DFT-PBEsol predicts that tetragonal ordered Sr0.5Ca0.5IrSi [P4mm] has a bulk modulus of 54 GPa.

PET-OMAD-S (machine-learned potential) gives rhombohedral AlBi2O6Sc [R3] a bulk modulus of 119 GPa.

rVV10 gives monoclinic ordered GeBiTe0.5Se2.5 [Cm] a bulk modulus of 28 GPa.

DFT-PBEsol gives rhombohedral ordered AlSb0.75As0.25 [R-3m] a bulk modulus of 72 GPa.

DFT-PBEsol predicts that rhombohedral BaLa4O9Sr2 [R3] has a bulk modulus of 96 GPa.

DFT-PBEsol gives orthorhombic BaCaMg [Imma] a bulk modulus of 17 GPa.

SevenNet-l3i5 (machine-learned potential) gives cubic RhW2 [Fd-3m] a bulk modulus of 334 GPa.

hybrid DFT (HSE06) gives hexagonal In2Pt3Sr [P6/mmm] a bulk modulus of 115 GPa.

PET-MAD-S 1.6 (machine-learned potential) predicts that rhombohedral C2HfNb2 [R-3m] has a bulk modulus of 200 GPa.

DFT-PBEsol predicts that hexagonal ordered Ti2In0.5Al0.5C [P-6m2] has a bulk modulus of 143 GPa.

HSEsol predicts that trigonal Al2BaH2 [P-3m1] has a bulk modulus of 45 GPa.

PET-OMat-S (machine-learned potential) gives monoclinic CoFe2Ta2V [C2/m] a bulk modulus of 193 GPa.

HSE12 predicts that tetragonal GaPd2Sc [P4/mmm] has a bulk modulus of 134 GPa.

DFT-PBEsol gives tetragonal Fe2Hf3Ni [P4/mmm] a bulk modulus of 179 GPa.

hybrid DFT (HSE06) predicts that tetragonal AgCuY2 [P4/mmm] has a bulk modulus of 67 GPa.

SevenNet-l3i5 (machine-learned potential) gives orthorhombic HfNiPdPt [Pmmm] a bulk modulus of 189 GPa.

PET-MAD-S 1.6 (machine-learned potential) predicts that trigonal As2In6P3Sb [P3m1] has a bulk modulus of 58 GPa.

PET-OMat-S (machine-learned potential) predicts that Co2In3 [P-3m1] has a bulk modulus of 97 GPa.

DFT-PBEsol predicts that tetragonal ordered Zr0.5Ti0.5Cu2In [P4/mmm] has a bulk modulus of 135 GPa.

DFT-PBEsol gives tetragonal MgNb2Si2 [P4/mbm] a bulk modulus of 154 GPa.

DFT (r2SCAN) gives Cu3In3SeS5 [P31m] a bulk modulus of 67 GPa.

PBE0 gives monoclinic Cl2F4KRbTi [Cm] a bulk modulus of 15 GPa.

PET-OMat-S (machine-learned potential) gives orthorhombic ordered In0.2Ga0.8As [Imm2] a bulk modulus of 57 GPa.

MACE-MPA-0 (machine-learned potential) predicts that SrCaAuP [F-43m] has a bulk modulus of 41 GPa.

DFT-PBEsol gives monoclinic AcNa2STe3Y [Pm] a bulk modulus of 25 GPa.

DFT-PBEsol predicts that monoclinic Mn6Mo2Pt3W [C2/m] has a bulk modulus of 272 GPa.

DFT (LDA) predicts that orthorhombic ordered ZnSe0.25S0.5Te0.25 [Pmm2] has a bulk modulus of 28 GPa.

hybrid DFT (HSE06) gives tetragonal AgNPtSr2 [P4/mmm] a bulk modulus of 65 GPa.

PET-MAD-S 1.6+D3(BJ) (machine-learned potential) predicts that monoclinic AuCuGa2Se2Te2 [C2] has a bulk modulus of 60 GPa.

hybrid DFT (HSE06) gives tetragonal CuSnY [P4/nmm] a bulk modulus of 78 GPa.

MACE-MPA-0 (machine-learned potential) predicts that orthorhombic Cu3O4Sr [Cmmm] has a bulk modulus of 74 GPa.

MACE-MPA-0 (machine-learned potential) predicts that Na2AgAsSe4 [I-4] has a bulk modulus of 22 GPa.